* Q³ α-cristobalite SiO2(101) surface (4.9 SiOH nm⁻²), band of the O-H stretch of hydrogen-bonded OH bonded to Si (one mode per cell) at the reacting site before the step O-Ru(C5H5)* + H2O → O-Ru(OH)* + CpH (earlier: RuCp2 binds at O-H and loses Cp as CpH), 1.6 nm² cell: r²SCAN+rVV10 (remark: such values missed their lab check in r2SCAN+rVV10; rough for a hydrogen-bonded group) anharmonic wavenumber (Morse estimate) 3308 cm-1